Within linear response in PBEsol, AuSbTe (P3m1, trigonal) is found to have an electron-phonon mass enhancement parameter λ of 0.66.

Within Meep, on r2SCAN, LaIr2B2 (Fddd) (gap: HSE06) is found to have a mask ΔBF between two pitches of 5.8 nm and a photomask dense-line image contrast of 98.1 %.

Co$_{2}$MnNb (Fm$\bar{3}$m, cubic) was studied in r2SCAN, where its minimum plasma frequency over all directions equals 3.89 eV, its maximum directional plasma frequency ω$_{p}$,max equals 3.89 eV, its unscreened plasma frequency along a equals 3.89 eV, its plasma frequency for light polarized along b equals 3.89 eV, its plasma energy along the c direction equals 3.89 eV and its r.m.s. velocity on the Fermi surface equals 3.88 10⁵ m/s.

Within r2SCAN+U, SrCu2O4 (Ibam) is found to have a net magnetic moment μ of 0.00 Bohr magnetons per atom.

Within r2SCAN, from the optical spectrum, Ga$_{3}$Mg$_{7}$ (P6$_{3}$mc, hexagonal) is found to have a conduction-electron plasma energy of 5.01 eV.

Within HSE06, of the electrons alone, at long wavelengths, sphalerite (ZnS) is found to have a double refraction of 0.000 and a refractive index of 2.265. When it is measured, the refractive index is 2.4 (cubic, at 632 nm, 298 K). When ZnS (wurtzite, P63mc) is measured, the size of the birefringence is 0.004 (single crystal, at 1400 nm).

Within Boltzmann equation in PET-MAD, on a structure that the potential relaxed and DFT didn't, TiSn7O16 (Cmmm) (temperature: 300) is found to have a relative contribution of four-phonon processes to the scattering of heat-carrying modes at 300 K, from the Boltzmann transport equation with a machine-learned potential of 3.8 %, a phonon mean free path at 50% cumulative lattice thermal conductivity at 300 K (BTE, machine-learning potential) of 67.7 nm, an a-axis lattice thermal conductivity at 300 K (BTE, machine-learned potential) of 23.59 W/mK, a BTE-calculated LTC along the b axis at 300 K using a machine-learning force field (MLFF) of 21.07 W/mK and a c-axis κ$_{lat}$ at 300 K from Boltzmann transport with a machine-learned force field of 28.07 W/mK.

The (111) surface of GdIn3O6 (Ia-3) was studied in r2SCAN, where its E$_{surf}$ equals 0.91 J/m2.

Within r2SCAN+rVV10, Ta$_{3}$Bi$_{2}$Te$_{5}$ (I$\bar{4}$3m, cubic) is found to have an incompressibility of 102 GPa.

InCsSi$_{7}$Te$_{12}$ (P1, triclinic) was studied in HSE06, where its computed band gap equals 2.46 eV.

Within r2SCAN, Sc$_{4}$Nd$_{3}$CaTe$_{8}$ (P2/m, monoclinic) (spin-unpolarized) is found to have a heat of formation of -1.49 eV atom⁻¹.

Within r2SCAN, Ge$_{4}$Mo$_{3}$N$_{9}$ (R3m, rhombohedral) is found to have a computed band gap of 0.00 eV.

Within r2SCAN, Sc7O6N (R-3) is found to have a heat of formation of -3.02 eV atom⁻¹.

Within r2SCAN, a Pd$_{5}$Ba(21$\bar{3}$2) slab (P6/mmm, hexagonal) is found to have an E$_{surf}$ of 1.31 J/m2.

The (10-12) surface of ZnSc4N3 (P63/mmc) was studied in r2SCAN, where its E$_{surf}$ equals 1.60 J/m2.

Within G₀W₀@r2SCAN (with r2SCAN's spin-orbit coupling added), TaCd$_{2}$N$_{3}$ (Cmc2$_{1}$, orthorhombic) is found to have a computed E$_{g}$^dir (G0W0+SOC) of 2.91 eV and a computed E$_{g}$,dir − E$_{g}$ (G0W0+SOC) of 0.73 eV.

Within r2SCAN, a TaAlO$_{4}$(010) slab (P2/c, monoclinic) is found to have an E$_{surf}$ of 1.17 J/m2.

a MoNiN$_{2}$(10$\bar{1}$2) slab (P6$_{3}$/mmc, hexagonal) was studied in r2SCAN, where its E$_{surf}$ equals 2.46 J/m2.

NbMgB$_{4}$ (Pmma, orthorhombic) was studied in r2SCAN, where its shear elastic modulus equals 212 GPa and its modulus of elasticity in tension equals 484 GPa.

Within r2SCAN, harmonic, MgAl3 (R-3m) is found to have a lowest optical phonon frequency ω$_{opt}$(Γ) in r2SCAN (< 0 if imaginary) of 118 cm^-1, a highest Γ-point phonon frequency without LO-TO splitting (r2SCAN) of 326 cm^-1, a lowest wavenumber of the cell-doubling phonons calculated with r2SCAN (negative if imaginary) of 60 cm^-1, a largest imaginary phonon frequency (r2SCAN, given as negative, 0 if none) of 0 cm^-1, a maximum phonon wavenumber at the r2SCAN level of 354 cm^-1 and an average phonon frequency (r2SCAN) of 211 cm^-1.

Within r2SCAN, a Cd$_{4}$SeS$_{3}$(100) slab (P$\bar{4}$3m, cubic) is found to have an E$_{surf}$ of 0.57 J/m2.

Al$_{7}$Os$_{4}$Ge (P4mm, tetragonal) was studied in r2SCAN, where its average volume per atom equals 13.9 A^3/atom.

Within r2SCAN, ScYO$_{2}$S (P3m1, trigonal) (temperature: 300, grain: 20) is found to have a maximum directional lattice thermal conductivity at 300 K from the Boltzmann transport equation with r2SCAN of 10.06 W/mK, a Tr(κ$_{L}$)/3 of the isotopically pure material at 300 K (BTE, r2SCAN functional) of 9.08 W/mK, a proportion of heat-carrying phonon scattering due to four-phonon interactions in an r2SCAN BTE calculation at 300 K of 4.7 %, a mean free path above which phonons carry half of the heat at 300 K (Boltzmann transport, r²SCAN) of 25.8 nm, a lattice thermal conductivity along the a axis at 300 K from the Boltzmann transport equation with r2SCAN of 10.06 W/mK and a κ$_{lat}$,b (300 K, BTE, r2SCAN) of 10.06 W/mK.

Within r2SCAN, Sc$_{2}$LiO$_{3}$ (Immm, orthorhombic) is found to have a ρ of 3.91 g/cm^3, a formation energy ΔE$_{cp}$ relative to the most competing phases of 37 meV/atom, an energy of cohesion of 6.23 eV atom⁻¹ and a density of states at the Fermi level of 0.25 per eV per atom.

The (011) surface of ReAsSe (Pmn21) was studied in r2SCAN+rVV10, where its E$_{surf}$ equals 1.47 J/m2.

BaRbP (P6$_{3}$/mmc, hexagonal) was studied in r2SCAN+rVV10, where its net magnetic moment μ equals 0.00 Bohr magnetons per atom.

Within r2SCAN+rVV10, LaBi2 (P21/c) is found to have a net magnetic moment μ of 0.00 Bohr magnetons per atom.

ZnV$_{2}$C MAX phase was studied in r2SCAN, where its ρ equals 6.31 g/cm^3, its formation energy ΔE$_{cp}$ relative to the most competing phases equals 6 meV/atom, its energy of cohesion equals 5.04 eV atom⁻¹ and its density of states at the Fermi level equals 0.42 per eV per atom.

Within r2SCAN, Ga$_{2}$ZnGeAs$_{4}$ (I$\bar{4}$2m, tetragonal) (temperature: 300) is found to have a maximum directional lattice thermal conductivity at 300 K from the Boltzmann transport equation with r2SCAN of 25.28 W/mK, a Tr(κ$_{L}$)/3 of the isotopically pure material at 300 K (BTE, r2SCAN functional) of 25.79 W/mK, a proportion of heat-carrying phonon scattering due to four-phonon interactions in an r2SCAN BTE calculation at 300 K of 9.0 %, a mean free path above which phonons carry half of the heat at 300 K (Boltzmann transport, r²SCAN) of 219.2 nm, a lattice thermal conductivity along the a axis at 300 K from the Boltzmann transport equation with r2SCAN of 25.01 W/mK and a κ$_{lat}$,b (300 K, BTE, r2SCAN) of 25.01 W/mK.

Within r2SCAN, a Sn$_{7}$GeO$_{16}$(010) slab (Immm, orthorhombic) is found to have an E$_{surf}$ of 1.26 J/m2.

Al$_{4}$AgNa$_{2}$Si$_{2}$ (I4/mmm, tetragonal) was studied in r2SCAN, where its ρ equals 2.96 g/cm^3, its formation energy ΔE$_{cp}$ relative to the most competing phases equals 7 meV/atom, its energy of cohesion equals 3.29 eV atom⁻¹ and its density of states at the Fermi level equals 0.10 per eV per atom.

Within r2SCAN+U, ScCuO$_{3}$ (R3c, rhombohedral) is found to have a net magnetic moment μ of 0.00 Bohr magnetons per atom.